Computed values

## H interstitial in amorphous In-Ti-O (In:Ti = 5:1), structure 3, 155 atoms per cell
DD-PBE0 results
remark: a learned potential made the glass; the activation energy is too high, to judge by measurements on In-Ga-Zn oxides
long-range E_m from the lowest-energy site in the +1 charge state: 1.35 eV

## inward diffusion of H at the Al-terminated Al3Ti(110) surface, 1.4 H atoms/nm², from its most stable site up to 2.15 Å deep to that 2.15 to 5 Å deep, no tunneling
RPBE + harmonic transition-state theory on rescaled rev-vdW-DF2 geometries and vibrations results
remark: not checked against measurements
rate constant at 200 °C expressed as log₁₀(k/s⁻¹): 11.0
rate constant at 300 °C expressed as log₁₀(k/s⁻¹): 11.3
rate constant at 400 °C expressed as log₁₀(k/s⁻¹): 11.6

## hydroxylated α-Al₂O₃(0001) (15.3 bridging OH nm⁻²), reaction O-H* + As(NMe2)3 → O-As(NMe2)2* + HNMe2 (first ligand exchange), slab area 1.37 nm² per cell
r2SCAN+rVV10 results
remark: not checked against measurements
E_ads before reaction (negative = bound): -0.74 eV
E(separated products) − E(separated reactants): -0.44 eV
ΔE from infinitely separated reactants to infinitely separated products for the best of the sites tested: -0.56 eV
reaction energy ΔE from non-interacting reactants to adsorbed products, desorption not included: 0.39 eV

## a 4-atom Ti cluster on β-Si3N4(10-10) with 4.5 NH2 and 4.5 NH per nm²
r2SCAN+rVV10 results
remark: this method missed its lab check; reactions weren't searched for, so a lower one may exist
energy of the surface-bond-breaking configuration relative to the lowest-energy intact configuration: -4.07 eV

## ligand exchange reaction [Ce(H₂O)₈]³⁺ + NCS⁻ → [Ce(NCS)(H₂O)₇]²⁺ + H₂O in water, ligand, in any protonation state: thiocyanate
ωB97M-V/SMD//B3LYP-D4 with 12 explicit outer waters results
remark: this method missed its lab check; the method's mean absolute error on like measurements is 2.5 log units
base-10 logarithm of the binding constant K at 25 °C: 1.4
Δ_rG° at 25 °C: -8.2 kJ/mol

## reaction MoF5(g) + 5/4 SiHCl3(g) + 5/4 H2(g) → Mo(s) + 5/4 SiF4(g) + 15/4 HCl(g)
CCSD(T) with measured sublimation enthalpies results
ΔH(298 K) of reaction: -4.97 eV

## amorphous phase of In-Ga-Zn-O with 4:2:3 cation stoichiometry, O atom (neighbours Ga at 1.92 Å (which has 4 O), Zn at 1.94 Å (4 O), Ga at 1.98 Å (5 O), In at 2.63 Å (5 O); 3.35 Å from the defect) at an O vacancy (charge 0; the missing O was bonded to 2 In and 1 Ga; nearest metals Ga at 1.4 Å, In at 1.8 Å, In at 2.3 Å, Zn at 2.7 Å and Zn at 3.4 Å)
LAK with a full core hole on r2SCAN geometries results
remark: such values missed their lab check; a learned potential made the glass
shift in the O K-edge absorption threshold with respect to the same atom without the defect: -0.11 eV
O K-edge absorption centroid shift relative to the same atom without the defect: 0.20 eV

## perovskite BaTiO3 with 1 Ga for Ti and 1 Ta for Ti in 8 formula units, lowest arrangement found, stress-free, space group Cm, pseudocubic axes a ≤ b ≤ c, single domain at 0 K and fixed strain
r2SCAN+rVV10 with PBEsol's Born charges and ε∞ results
remark: this method missed its lab check; seems to include a switch that may be irreversible; the cell is polar, so this may be a frozen ferroelectric's response
dielectric constant along b between fields of ±1 MV/cm: 107
field-induced polarization at 1 MV/cm along the b axis, for the stiffer field polarity: 4.88 μC/cm²
W_st (1 MV/cm, E ∥ b, stiffer sense): 2.33 J/cm³
induced polarization along b at 1 MV/cm for the field polarity with the larger response: 13.97 μC/cm²
stored energy density ∫E dP from 0 to 1 MV/cm along b, on the softer side of the P–E curve: 5.12 J/cm³

## beta-Ga₂O₃, Mg incorporated on the Ga sublattice complexed with N incorporated on the O sublattice, charge +3, spin 1/2, on the O site with 3 Ga at a mean 1.91 Å and the Ga site with 6 O at a mean 2.00 Å, about C1 symmetry, nucleus: Ga with 4 O at 1.79 to 2.03 Å, 2.76 Å from the atom with the most spin
PBEsol on HSE06 geometries results
C_Q(⁶⁹Ga): 59.1 MHz
atomic spin population (Voronoi partitioning): 0.011 electrons

## amorphous oxide of In and Zn in the atomic ratio 5:1, In atom (with a share of the trapped electrons; neighbours O at 2.11, 2.11, 2.14 and 2.18 Å; nearest metal Zn at 2.91 Å; 4.38 Å from the defect) at interstitial H (charge -1; as a hydroxyl; nearest metals Zn at 2.5 Å, Zn at 2.7 Å, In at 2.8 Å, In at 2.8 Å and In at 2.9 Å)
LAK ΔSCF on r2SCAN geometries results
remark: not checked against measurements; a learned potential made the glass; it may ionize in a larger cell; metals trap two of the electrons, and in HSE06 such forms are almost never as stable as charge +1; without the cell's charged background, about 0.2 eV higher per unit of positive charge
indium 3d core-level binding energy minus its mean value in the film without defects: -0.87 eV

## amorphous InGaZnO₄, O atom (bonded to 2 In, 1 Ga and 1 Zn; 2.06 Å from the defect) at an O vacancy with one H 4.2 Å away (charge -1; as H on metal; the missing O was bonded to 2 In, 1 Ga and 1 Zn; the metals nearest to the vacant site are In at 1.6 Å, In at 2.0 Å, Zn at 2.2 Å, Ga at 3.3 Å and Ga at 3.4 Å)
HSE06 on r2SCAN geometries results
remark: such values missed their lab check; a learned potential made the glass; metals trap two of the electrons, and in HSE06 such forms are almost never as stable as charge +1
¹⁷O quadrupole coupling constant (C_Q): 1.95 MHz

## a shorted capacitor of wurtzite Al0.67Sc0.33N (0001) between Mo(110) electrodes, 8 cation planes thick, ordered alloy with zigzag chains of the rarer cation, at +1% biaxial strain, bcc Mo strained to fit the film, abrupt single-domain model, at the interface that the polarization points toward
r2SCAN+rVV10 results
remark: not checked against measurements
number of contacts per unit area between film Sc and electrode Mo atoms: 15.4 per nm²
d_min(Sc_film–Mo_electrode): 2.75 Å
average Sc(film)–Mo(electrode) contact distance: 3.44 Å

## bare (111)-oriented Ir, band of the C-O stretch of CO bonded to Co and Ir (one mode per cell) at the reacting site after the step CoCp(CO)2 → Co(C5H5)(CO)* + CO*, supercell cross-section 1.0 nm²
GGA-PBEsol results
remark: not checked against measurements; the product may have lower forms
infrared intensity per cell for polarization perpendicular to the surface: 60 km/mol

## the reaction MoH* + H* → Mo* + H2* on Mo/Si-terminated tetragonal MoSi2(110)
RPBE//rev-vdW-DF2 results
barrier height from the separately adsorbed reactants: 0.34 eV

## adsorbate-free Cu (111) facet, Si atom (in SiH2; bonded to 2 H, and to 3 Cu of the surface) of the adsorbed product of the step SiH3* → SiH2* + H* (earlier: SiH4 dissociates at its bond to H), adsorbed at an areal density of 1.14/nm²
r2SCAN+rVV10 results
remark: the product may have lower forms
length of the shortest silicon–hydrogen bond: 1.49 Å
longest Si–H bond: 1.61 Å
shortest Si–Cu_surf bond distance: 2.26 Å
max. Si-Cu bond length (adsorbate-substrate): 2.31 Å
height above the topmost non-hydrogen atom of the adsorbate-free surface: 1.7 Å

## fluorinated monoclinic HfO2(001), with 7.6 bridging F per nm², N atom (bonded to 2 C and Hf, and to Hf of the surface; one of 2 alike) of intact adsorbed HfCp(NMe2)3, coverage 0.95 per nm²
HSE06 ΔSCF on r2SCAN+rVV10 geometries results
remark: not checked against measurements; one of several forms of this termination; the surface is metastable, as it has a lower form
N 1s binding-energy shift relative to gas-phase HfCp(NMe2)3 (N bonded to 2 C and Hf), averaged over 3 atoms of this kind: 0.67 eV